First-principles data

With mBEEF, we obtain for lead incorporated on the gold sublattice in Ag3AuSe2 (space group I4_132) (on 1 of 4 sublattice sites) (remark: doubtful: it includes the strain energy of another functional's geometry) a ΔE_sub of 0.96 eV.